When a (001) film of Pt2Cu (about 11 Å thick) is calculated with HSE06, the workfunction is 5.86 eV.
We ran PBEsol on the (100) surface of Ti6CoCu (space group I4/mmm) (6.3 Å film) and found that its workfunction is 4.09 eV.
When Rb2CoF4(001) (space group I4/mmm) (6.8 Å film) is calculated with BLYP, the workfunction is 2.03 eV.
We ran r2SCAN+rVV10 on MoNiCu2(110) (space group P4mm) (7.3 Å film) and found that its workfunction is 4.50 eV.